barium strontium cobalt fluoride (BaSrCoF₆) (space group P3̄1c, #163) by PBEsol+U -> electronic permittivity 2.27, refractive index 1.51, birefringence 0.030, reflectance below the gap 0.041, electronic polarisability 11.3 Å³ per formula unit, highest polar longitudinal frequency 426 cm-1